DFT results

compound, case, theory, remark, mean abs(C_Q) of ¹⁷O over 26 sites [MHz], lowest absolute value of C_Q(¹⁷O) across 26 sites [MHz], ¹⁷O C_Q magnitude (max of 26 sites) [MHz], 1σ scatter of absolute ¹⁷O C_Q values over 26 sites [MHz], average magnitude of C_Q = e²qQ/h for ¹⁷O over the 4 sites with a bonding environment of 2 In and 1 Zn [MHz], average magnitude of C_Q = e²qQ/h for ¹⁷O over the 3 sites with a bonding environment of 1 In and 1 Ga [MHz]
amorphous InGaZnO4 cooled from the melt at 3 K/ps, hydroxyl's O at interstitial H (charge +1), DFT-r2SCAN, such values missed their lab check; a learned potential made the glass; some sites include a lasting rearrangement of the glass, 5.36, 2.76, 7.16, 1.02, 5.63, 5.32